crystal & symmetry & functional & result \\
\hline
Ni4UP2 & P42/mnm & r²SCAN & modulus of rigidity 72.7 GPa; Young's modulus 193 GPa; transverse contraction ratio 0.33; theoretical density 9.87 g/cm3; bulk modulus (K) 187 GPa; universal elastic anisotropy index 0.48 \\
AlInMnS4 & I-4 & r²SCAN & E_above_hull 24 meV atom⁻¹; atomisation energy per atom 4.04 eV per atom; theoretical density 3.32 g/cm3 \\
CuCoZr4P2 & Pm & r²SCAN & ΔH_f -0.95 eV per atom \\
Zn5PdIr2Mg2 & P4/mbm & r²SCAN & real permittivity ε′ at 633 nm -6.3; absorptive part ε_2 of the complex permittivity for 633 nm light 13 \\
ZnRu5Sc2B2 & P4/mbm & r²SCAN & ΔH_f -0.50 eV per atom \\
Zn2Sr3Si4 & C2/m & r²SCAN & shortest Zn–Si distance 2.40 Å; shortest Sr–Zn distance 3.29 Å; shortest Sr–Si distance 3.31 Å \\
PdZnMgO4 & Imma & r²SCAN & average Bader volume of Mg 4.4 Å3; average Bader volume of Zn 10.9 Å3; average Bader volume of Pd 10.9 Å3; average Bader volume of O 12.3 Å3 \\
Zn3PdZr12 & P4/mmm & r²SCAN & nearest-neighbour spacing d(Zr–Zr) 3.05 Å; shortest Zr–Pd distance 3.06 Å; shortest Zr–Zn distance 3.06 Å \\
VAg2RbCl8 & P-1 & r²SCAN+rVV10 & m_e* (DOS) 9.3 m₀; effective density of states in the conduction band at 300 K 7.1e+20 cm^-3; energy separation to the next conduction band of the same spin 0.19 eV; valence-band hole effective mass 2.3 m₀; valence band DOS mass 5.9 m₀; effective density of states at the valence band edge at 300 K 3.6e+20 cm^-3 \\
VTaTe3 & C2/m & r²SCAN+rVV10 & abs(C_Q) for V 4.11 MHz; highest nuclear quadrupole resonance frequency of vanadium 0.859 MHz \\
C2H8BiGeNS4 & P21 & r²SCAN+rVV10 & number of electrons in occupied 2p states per C atom 3.1; occupied C 2p band centre relative to the VBM -5.83 eV; number of electrons in occupied 3p states per S atom 4.6; occupied S 3p band centre relative to the VBM -1.69 eV \\
Ni2CaP4 & Fddd & r²SCAN & abs(C_Q) for Ni 7.55 MHz; highest nuclear quadrupole resonance frequency of nickel 3.94 MHz; V_zz at the P nucleus 6.83 ×10²¹ V/m²; phosphorus electric field gradient (EFG) asymmetry parameter 0.81 \\
ZrTiRh2 & Cmcm & r²SCAN & average partial charge on zirconium by Bader partitioning 1.60 e; average partial charge on titanium by Bader partitioning 1.50 e; average partial charge on rhodium by Bader partitioning -1.55 e \\
WPd8 & I4/mmm & r²SCAN & average partial charge on tungsten by Bader partitioning 1.28 e; average partial charge on palladium by Bader partitioning -0.16 e \\
Zr3As2P & Immm & r²SCAN & shortest Zr–P distance 2.59 Å; shortest Zr–As distance 2.70 Å \\
Ti3NbSn2 & Cmmm & r²SCAN & free-carrier plasma energy without interband screening 2.88 eV; lowest principal unscreened plasma frequency 2.67 eV; lowest volume plasmon energy E_p 17.23 eV; solar absorptance at zero transmittance 44 %; luminous transmittance of a 10 nm thick film 23 %; hyperbolic bandwidth 0.00 eV \\